Simulation summary

[ωB97M-V/SMD//B3LYP-D4] F⁻ attack on a GeH2(SiH3)-SiH3 cluster representing SiGe with Ge–Si bond rupture in aqueous medium, 6 further explicit waters, etchant at 1 mol/L, direct path with no adduct (remark: this method missed its lab check; no saddle was found, so a constrained structure stands in for it): electronic energy of the first transition state relative to the separated reactants (Ge-F forms and Ge-Si breaks) = 116.4 kJ/mol, electronic energy of the second transition state relative to the separated reactants (Ge-O forms) = 120.1 kJ/mol
[ωB97M-V/SMD//B3LYP-D4] nucleophilic cleavage of the Si–Br bond in Si(SiH3)3–Br (a cluster model for Si following a halogen etch) by the F⁻ anion in aqueous media, 2 further explicit waters, etchant at 1 mol/L, associative path (remark: this method missed its lab check; no saddle was found, so a constrained structure stands in for it): electronic energy of the first transition state relative to the separated reactants (Si-F forms) = -29.9 kJ/mol, electronic energy of the second transition state relative to the separated reactants (Si-Br breaks) = -112.9 kJ/mol
[ωB97M-V/SMD//B3LYP-D4] cleavage of the Zn–O bond of the Zn(OH)(H2O)2–OGa(OH)2(H2O) cluster by H3PO4 in aqueous solution (model of In, Ga, Zn or Sn oxide, e.g. IGZO or ITO), 3 further explicit waters, etchant at 1 mol/L, a path on which the metal first binds the new group (remark: this method missed its lab check; includes the metal's uptake of water; the metal may hold too few waters; forms with a further bridge, which can be much lower, were left out): electronic energy of the first transition state relative to the separated reactants (Zn-O forms) = -133.6 kJ/mol, electronic energy of the product complex relative to the separated reactants = -139.9 kJ/mol